DFT results

crystal  system  theory  remark  relative enthalpy at 298 K (vs. separated reactants) [kJ/mol]
product complex of the gas-phase ligand exchange Cu(Me-amd) + SiH2Cl2 → CuCl + SiH2ClN(C(CH3)(NCH3))(CH3)  singlet; Me-amd: N,N'-dimethylacetamidinate  r²SCAN-D4//ωB97X-D3(BJ)  not checked against measurements  -240.1
the reactant complex of the gas-phase abstraction RhCl(CO)2 + CH3 → Rh(CO)2 + CH3Cl  doublet  ωB97M-V//ωB97X-D3(BJ)  not checked against measurements  -123.2
post-reaction complex of the abstraction RuCl4 + H → RuCl3 + HCl in the gas phase  2S+1 = 2  PBE0-D3(BJ)//ωB97X-D3(BJ)  not checked against measurements; a ground state's spin is unsure; spin-contaminated  -182.9
the reactant complex of the gas-phase reaction MoCl5 + Si(OH)(NH2)3 → Mo(OSi(NH2)3)Cl4 + HCl  doublet; second reactant: a molecular model of a silanol on nitride; surface modeled: silicon nitride  ωB97M-V//ωB97X-D3(BJ)  not checked against measurements  -78.8
the reactant complex of the gas-phase reaction MoOF4 + B(OH)(OSiH3)2 → Mo(OB(OSiH3)2)(OH)F4  singlet; second reactant: a molecular model of boron's hydroxyl; surface modeled: silica  PBE0-D3(BJ)//ωB97X-D3(BJ)  not checked against measurements  -53.0
reactant complex of the gas-phase oxidative addition Pt(acac)2 + HCl → PtH(acac)2Cl  singlet; acac: acetylacetonate  PBE0-D3(BJ)//ωB97X-D3(BJ)  not checked against measurements  -31.1
prereactive complex in the gas-phase abstraction reaction of TaCl5 with CH3 forming TaCl4 and CH3Cl  2S+1 = 2  PW6B95-D3(BJ)//ωB97X-D3(BJ)  not checked against measurements; strong spin-orbit coupling is left out  -25.9
reactant complex of the gas-phase reaction HfCl4 + cyclo[NHSiH2NHSiH2] → Hf(cyclo[NSiH2NHSiH2])Cl3 + HCl  singlet; second reactant: a molecular model of a silazane ring of two Si; surface modeled: silicon nitride  ωB97M-V//ωB97X-D3(BJ)  not checked against measurements; a structure keeps a stray imaginary mode  -90.3
the reactant complex of the gas-phase protolysis WO2Cl2 + CH3OH → WO2(CH3O)Cl + HCl  singlet  ωB97M-V//ωB97X-D3(BJ)  not checked against measurements  -53.7
product complex of the gas-phase reaction MoH2Cp2 + Si(OSiH3)3 → MoHCp2 + SiH(OSiH3)3  doublet; second reactant: a molecular model of an E′ centre, which is a threefold Si with an unpaired electron; surface modeled: silica  ωB97M-V//ωB97X-D3(BJ)  not checked against measurements  -166.6
the reactant complex of the gas-phase protolysis SiCl4 + N2H4 → SiCl3NHNH2 + HCl  singlet  r²SCAN-D4//ωB97X-D3(BJ)  not checked against measurements  -29.9
intermediate of the gas-phase reaction HN(CH3)2 + SiCl(OSiH3)3 → HCl + Si(OSiH3)3(N(CH3)2)  singlet, whose only reacting bonds are the old H-N and the new Si-N; second reactant: a molecular model of a chloride; surface modeled: silica  ωB97M-V//ωB97X-D3(BJ)  not checked against measurements  -20.4
the product complex of the gas-phase ligand exchange SiH2Cl2 + AlH3 → SiH3Cl + AlH2Cl  singlet  ωB97M-V//ωB97X-D3(BJ)  not checked against measurements  -105.2
reactant complex (RC) of the protolysis ZrCl4(g) + HCOOH(g) → Zr(HCOO)Cl3(g) + HCl(g)  in the singlet electronic state  r²SCAN-D4//ωB97X-D3(BJ)  not checked against measurements  -73.0
reactant complex of the gas-phase reaction Al(CH3CH(CH3)O)(CH3)2 + SiH(NH2)3 → AlH(CH3CH(CH3)O)(CH3) + Si(CH3)(NH2)3  singlet; second reactant: a molecular model of a hydride on nitride; surface modeled: silicon nitride  PW6B95-D3(BJ)//ωB97X-D3(BJ)  not checked against measurements  -108.2
prereactive complex in the gas-phase abstraction reaction of ScBr3 with SiH3 forming ScBr2 and SiH3Br  2S+1 = 2  r²SCAN-D4//ωB97X-D3(BJ)  not checked against measurements  -53.1